{"formula": "Sc4As3Te", "sg": "P6_3/mmc", "case": "nickel dopant on an arsenic site (site 1 of 2), sublattice concentration 1/18", "xc": "BEEF-vdW", "density of states within about 0.4 eV of the Fermi level [states/eV per atom]": 0.387}
{"formula": "Ba2UZnO6", "sg": "Fm-3m", "case": "V substituting for U, 1 in 4", "xc": "GAM", "calculated widest gap near the Fermi level [eV]": 1.383, "calculated gap between filled and empty levels [eV]": 0.000}
{"formula": "frankdicksonite (barium fluoride)", "case": "(110) surface plane, slab thickness = 6.5 Å", "xc": "HISS+SOC", "electron affinity [eV]": 0.51}
{"formula": "V3CoNi2Si3", "sg": "P3m1", "case": "neutral Ni vacancy (next to 1 Si and 7 V), 36-atom cell", "xc": "PBEsol", "density of states within about 0.4 eV of the Fermi level [states/eV per atom]": 0.920, "spin polarisation near the Fermi level [%]": 1.34, "net spin moment of the cell [μB]": 2.296, "largest spin moment on one atom [μB]": 1.167}
{"formula": "Ba8SrPt4", "sg": "P-1", "case": "neutral barium vacancy (site 1 of 4), calculated in a cell of 26 atoms", "xc": "r²SCAN", "density of states within about 0.4 eV of the Fermi level [states/eV per atom]": 0.690}
{"formula": "(100) UCuPO surface", "sg": "P4/nmm", "case": "slab thickness = 3.7 Å", "xc": "rVV10", "density of states within about 0.2 eV of the Fermi level [states/eV per atom]": 0.954, "spin polarisation near the Fermi level [%]": 92.49, "largest spin moment on one atom [μB]": 1.613}
{"formula": "IrRhCoAl3", "sg": "P4mm", "case": "(110) surface, 6.2 Å film", "xc": "HSE06", "remark": "doubtful", "net moment [μB/atom]": 0.19}
{"formula": "Cs2NaAs", "sg": "P6_3/mmc", "xc": "HSE06", "calculated band gap [eV]": 0.75}